| crystal | symmetry | case | functional | volume per atom [A^3/atom] |
|---|---|---|---|---|
| CsRhS2 | R3m | - | r2SCAN | 22.5 |
| barium cuprate | Cmmm | +0.8% uniaxial strain along [010] | r2SCAN | 15.3 |